Computed values

We ran hybrid DFT (HSE06) on a Hf atom (bonded to 6 O at 2.05 to 2.25 Å; 2.2 Å from the defect's centre; 4.1 Å into the monoclinic HfO2 from the interface) at an O vacancy (charge +1; spin moment 1 μB; 5.9 Å into the monoclinic HfO2 from the interface) in a stack of m-HfO$_2$(001) on a-SiO$_2$ (remark: one small model of the interface) and found that its ground-state IAO charge of Hf is 1.42 e.